At the RPBE//rev-vdW-DF2 level, CHCOH(ads) → CCOH(ads) + H(ads) on RuAl(110) with mixed Al/Ru termination (remark: not checked against measurements) shows a ΔE of reaction with adsorbates at infinite separation of 0.14 eV.